Relaxed structures from a DFT study of these cases:
- Nb in place of one Pt atom in the top plane of the Pt(111) surface
- Nb in place of one Pt atom 2.3 Å below the Pt(111) surface
- Nb in place of one Pt atom 4.6 Å below the Pt(111) surface

They can include metastable forms, forms that only their symmetry keeps from distorting, and reference structures, such as a clean host or a free molecule. Many lattices were held, and may come from another functional. Learned potentials proposed many of the starting structures, and made any amorphous part.

A slab (1 Nb and 41 Pt atoms), relaxed in rev-vdW-DF2 with the first 14 atoms held:
42
Lattice="7.3901 0 0 -3.695 6.4 0 0 0 24.9" pbc="T T F"
Pt 4.223 0.61 5.5
Pt -0.528 1.524 5.5
Pt 2.111 2.438 5.5
Pt 4.751 3.352 5.5
Pt 0 4.267 5.5
Pt 2.639 5.181 5.5
Pt -2.112 6.095 5.5
Pt 5.807 0.305 7.781
Pt 1.056 1.219 7.781
Pt 3.695 2.133 7.781
Pt -1.056 3.048 7.781
Pt 1.584 3.962 7.781
Pt 4.223 4.876 7.781
Pt -0.528 5.79 7.781
Pt 7.381 0.004 10.045
Pt 2.641 0.904 10.045
Pt 0.536 2.749 10.046
Pt 5.278 1.832 10.063
Pt 3.171 3.655 10.063
Pt -1.587 4.569 10.063
Pt 1.056 5.485 10.061
Pt 4.222 0.604 12.341
Pt -0.528 1.522 12.322
Pt 2.109 2.437 12.323
Pt 4.749 3.352 12.342
Pt 0.003 4.268 12.341
Pt 2.634 5.183 12.341
Pt -2.112 6.096 12.322
Pt 1.054 1.217 14.608
Pt 3.694 2.137 14.612
Pt -1.063 3.043 14.612
Pt 4.225 4.87 14.612
Pt 5.804 0.293 14.659
Pt 1.573 3.966 14.659
Pt -0.522 5.793 14.658
Nb 1.053 5.484 16.788
Pt 2.691 0.938 16.922
Pt 5.306 1.79 16.93
Pt 0.476 2.772 16.921
Pt 3.119 3.647 16.929
Pt -1.568 4.612 16.929
Pt 3.691 6.338 16.921

A slab (1 Nb and 41 Pt atoms), relaxed in rev-vdW-DF2 with the first 14 atoms held:
42
Lattice="7.3901 0 0 -3.695 6.4 0 0 0 24.9" pbc="T T F"
Pt 4.223 0.61 5.5
Pt -0.528 1.524 5.5
Pt 2.111 2.438 5.5
Pt 4.751 3.352 5.5
Pt 0 4.267 5.5
Pt 2.639 5.181 5.5
Pt -2.112 6.095 5.5
Pt 5.807 0.305 7.781
Pt 1.056 1.219 7.781
Pt 3.695 2.133 7.781
Pt -1.056 3.048 7.781
Pt 1.584 3.962 7.781
Pt 4.223 4.876 7.781
Pt -0.528 5.79 7.781
Pt 2.643 0.913 10.048
Pt 5.276 1.827 10.048
Pt 0.528 2.743 10.049
Pt 1.056 5.49 10.048
Pt 3.169 3.662 10.073
Pt -1.587 4.571 10.073
Pt -3.692 6.397 10.073
Pt 4.224 0.611 12.333
Pt -0.535 1.544 12.317
Pt 2.099 2.423 12.317
Pt 0.021 4.265 12.317
Pt 4.731 3.375 12.371
Pt 2.668 5.189 12.372
Pt -2.119 6.068 12.372
Pt 5.853 0.332 14.6
Pt 1.082 1.179 14.593
Pt 3.653 2.162 14.599
Pt -1.103 3.051 14.592
Pt 1.609 4.006 14.593
Pt -0.527 5.742 14.6
Nb 4.225 4.878 14.714
Pt 0.53 2.747 16.839
Pt 2.648 0.908 16.899
Pt 5.27 1.834 16.899
Pt 3.178 3.677 16.92
Pt -1.598 4.574 16.919
Pt 1.066 5.499 16.899
Pt -3.681 6.389 16.919

A slab (1 Nb and 41 Pt atoms), relaxed in rev-vdW-DF2 with the first 14 atoms held:
42
Lattice="7.3901 0 0 -3.695 6.4 0 0 0 24.9" pbc="T T F"
Pt 4.223 0.61 5.5
Pt -0.528 1.524 5.5
Pt 2.111 2.438 5.5
Pt 4.751 3.352 5.5
Pt 0 4.267 5.5
Pt 2.639 5.181 5.5
Pt -2.112 6.095 5.5
Pt 5.807 0.305 7.781
Pt 1.056 1.219 7.781
Pt 3.695 2.133 7.781
Pt -1.056 3.048 7.781
Pt 1.584 3.962 7.781
Pt 4.223 4.876 7.781
Pt -0.528 5.79 7.781
Pt -0.005 0.012 10.052
Pt 2.632 0.903 10.052
Pt 5.265 1.847 10.084
Pt 0.541 2.741 10.051
Pt 3.191 3.659 10.083
Pt -1.594 4.549 10.084
Pt 1.056 5.485 10.074
Pt 4.202 0.638 12.331
Pt -0.562 1.518 12.325
Pt 2.126 2.47 12.325
Pt -0.013 4.231 12.329
Pt 2.677 5.185 12.33
Pt -2.089 6.066 12.325
Nb 4.751 3.351 12.357
Pt 5.813 0.288 14.608
Pt 1.057 1.218 14.593
Pt 3.693 2.142 14.572
Pt -1.062 3.039 14.571
Pt 1.569 3.963 14.608
Pt 4.234 4.872 14.572
Pt -0.516 5.801 14.609
Pt -0.001 0.011 16.923
Pt 2.63 0.905 16.924
Pt 5.275 1.832 16.884
Pt 0.54 2.737 16.924
Pt 3.174 3.656 16.884
Pt -1.584 4.564 16.884
Pt 1.057 5.484 16.917
